First-principles data

According to r2SCAN, under hydrostatic pressure, In2CdGeN4 (I-42m) has a bulk modulus under hydrostatic pressure of 150 GPa.
At the r2SCAN, under hydrostatic pressure level, ScNbNi2Sn2 (I-42d) shows a bulk modulus under hydrostatic pressure of 131 GPa.
According to r2SCAN, under hydrostatic pressure, CdHgO2 (C2/m) has a bulk modulus under hydrostatic pressure of 21 GPa.
According to r2SCAN+U, under hydrostatic pressure, NiAu2GeO4 (P2/m) has a bulk modulus under hydrostatic pressure of 168 GPa.
At the r2SCAN, under hydrostatic pressure level, ZrCaGe2O7 (C2) shows a bulk modulus under hydrostatic pressure of 125 GPa.
At the r2SCAN, under hydrostatic pressure level, takedaite (Ca3B2O6) shows a bulk modulus under hydrostatic pressure of 86 GPa.